DFT results

- ThW6S8 (R-3), neutral S vacancy, S-rich: DFT (r2SCAN) formation energy 3.61 eV
- NaBa₃SiS₃ (I-43m, no. 217): DFT (r2SCAN) ρ 3.72 g cm⁻³, E_compound − E_competing phases 54 meV atom⁻¹, atomisation energy per atom 4.38 eV per atom